First-principles data

Task: estimate the TM result for In₂GaAs₂Sb (P3m1) (ε_[0001] = +1.6%, uniaxial).
Answer: V/N 28 Å^3/atom

Q: What does r2SCAN meta-GGA give for the Mg-Ir-Ag compound Mg₆IrAg₂ (P3̄m1) (lattice fixed to that of Mg₆IrRh₂)?
A: The electron-phonon resistivity at 300 K is 6 uOhm cm.

Q: What does DFT (PBEsol) give for lanthanum disulfide (C2/m)?
A: The calculated minimum direct band gap is 2.306 eV.

Q: What does r²SCAN+D3(BJ) give for the hafnium platinum selenide HfPt₂Se₆ (R3̄) (lattice fixed to that of HfPt₂S₆) (remark: without LO-TO splitting)?
A: The highest phonon wavenumber at q = 0 (without LO–TO splitting) is 250 cm-1.